Ca11Al14O32 (C2), Ca on Al's site, site 4c at 0.02 0.13 0.29 by r²SCAN with HSE06 band edges (remark: further charges may be stable) => zero phonon line (electron capture at charge 0) 2.75 eV, relaxation energy (electron capture at charge 0) 1.22 eV, mean phonon energy (electron capture at charge 0) 63 meV, lower bound on the Huang Rhys factor (electron capture at charge 0) 19.3, classical barrier to nonradiative capture (electron capture at charge 0) 0.48 eV, emission peak if radiative (electron capture at charge 0) 1.53 eV
IrSbTe (P213), V_Ir by r²SCAN with HSE06 band edges => zero phonon line (hole capture at charge -1) 0.73 eV, relaxation energy (hole capture at charge -1) 0.08 eV, emission peak if radiative (hole capture at charge -1) 0.65 eV, emission width at 300 K (hole capture at charge -1) 0.15 eV